Computed values

formula & system & functional & remark & result \\
\hline
reaction Rh(MeCp)(chd)* → Rh(cyclo[C(CH2)CHCHCHCH])(chd)* + H* on Rh(111) precovered with 1.3 (MeCp) per nm² & 1.57 nm² cell, chd: 1,3-cyclohexadiene & RPBE//rev-vdW-DF2 & the reactant is unbound in this method, so this means little & E$_{TS}$ − E$_{IS}$, with the adsorbed reactant as initial state 0.65 eV \\
reaction Ti(CH3)2Cp2* → Ti(cyclo[CCHCHCHCH])(CH3)2(Cp)* + H* on Si-terminated C54-TiSi2(111) precovered with 7.7 CH3 per nm² & A = 1.82 nm² & optB88-vdW//rev-vdW-DF2 & the same calculation in rev-vdW-DF2 missed its lab check on clean surfaces' barriers; the surface itself rearranges & E$_{TS}$ − E$_{IS}$, with the adsorbed reactant as initial state 2.85 eV; saddle-point energy with respect to the gaseous reactant 2.05 eV \\
elementary step HCHO* → HCO* + H* on Cl-covered Ru(0001) with 5.9 preadsorbed Cl atoms per nm² & A = 1.02 nm² & r2SCAN+rVV10//rev-vdW-DF2 & the same calculation in rev-vdW-DF2 missed its lab check on clean surfaces' barriers & E$_{TS}$ − E$_{IS}$, with the adsorbed reactant as initial state 0.11 eV; activation energy of the reverse reaction from the separately adsorbed products 0.76 eV; transition-state destabilisation relative to the clean surface, both energies referenced to the gas (positive = less stable) 0.63 eV \\
the reaction HCOOH* → HCO* + OH* on Ir(211) precovered with 9.1 CO per nm² & 1.09 nm² cell & optB88-vdW//rev-vdW-DF2 & the same calculation in rev-vdW-DF2 missed its lab check on clean surfaces' barriers & E$_{TS}$ − E$_{IS}$, with the adsorbed reactant as initial state 1.22 eV; activation energy of the reverse reaction from the separately adsorbed products 0.67 eV; saddle-point energy with respect to the gaseous reactant 0.54 eV; transition-state destabilisation relative to the clean surface, both energies referenced to the gas (positive = less stable) 1.19 eV \\